Calculated properties

Task: estimate the HSE06 result for a (001)-oriented surface of HfCu2SSe2 (space group C2/m) (19.9 Å thick layer).
Answer: γ_surf 0.31 J/m²

Task: estimate the r²SCAN+SOC result for a (010)-oriented surface of Ga2LaSr (space group P21/m) (6.5 Å thick layer) (remark: doubtful: it includes the strain energy of another functional's geometry).
Answer: γ_surf 0.84 J/m²

Task: estimate the PBEsol result for the (110) surface of La3AuZn2 (space group P4/mmm) (10.5 Å film).
Answer: γ_surf 0.89 J/m²

Q: What does PBEsol give for a (10-10)-oriented surface of Zn4Sc2YMg (space group R-3m) (6.8 Å thick layer)?
A: The γ_surf is 1.40 J/m².

Task: estimate the HISS+SOC result for a (001)-oriented surface of GaBiO3 (space group P21/c) (15.1 Å thick layer) (remark: doubtful: it includes the strain energy of another functional's geometry).
Answer: γ_surf 0.43 J/m²

Task: estimate the HSE06 result for a (010)-oriented surface of PtPdRb2O4 (space group Amm2) (4.9 Å thick layer) (remark: doubtful: it includes the strain energy of another functional's geometry).
Answer: γ_surf 0.14 J/m²

Task: estimate the LDA result for a (100)-oriented surface of AlRh3 (space group I4/mmm) (7.6 Å thick layer) (remark: doubtful: it includes the strain energy of another functional's geometry).
Answer: γ_surf 2.83 J/m²

Task: estimate the HSE06 result for a (10-10)-oriented surface of Fe3W2P (space group P63/mmc) (12.3 Å thick layer) (remark: doubtful: it includes the strain energy of another functional's geometry).
Answer: γ_surf 2.94 J/m²

Task: estimate the HSE06 result for a (110)-oriented surface of Nb2Ti2CN3 (space group P4mm) (6.5 Å thick layer) (remark: doubtful: it includes the strain energy of another functional's geometry).
Answer: γ_surf 1.35 J/m²

Q: What does PBEsol give for a (10-10)-oriented surface of AlGa2Y6 (space group P-62m) (20.2 Å thick layer)?
A: The γ_surf is 1.09 J/m².

Q: What does PBEsol give for a (100)-oriented surface of W4TaTi3 (space group Cmm2) (7.9 Å thick layer)?
A: The γ_surf is 3.01 J/m².

Q: What does PBEsol give for a (010)-oriented surface of YC (space group C2/m) (5.2 Å thick layer)?
A: The γ_surf is 1.50 J/m².

Q: What does PBEsol give for the (100) surface of Sc4SbTe3 (space group I4/mmm) (5.8 Å film)?
A: The γ_surf is 0.38 J/m².

Task: estimate the PBEsol result for a (110)-oriented surface of CrNb2Ta2N5 (space group I4mm) (6.5 Å thick layer) (remark: not the ground state; doubtful: the cell's symmetry or starting geometry may have kept it from a lower structure).
Answer: γ_surf 1.52 J/m²

Task: estimate the vdW-DF2 result for a (10-10)-oriented surface of Mo3W5 (space group R32) (10.2 Å thick layer) (remark: doubtful: it includes the strain energy of another functional's geometry).
Answer: γ_surf 2.77 J/m²

Q: What does PET-OMat-S (machine-learned potential) give for a (100)-oriented surface of Pt3LaSb (space group I4mm) (8.3 Å thick layer)?
A: The γ_surf is 0.73 J/m².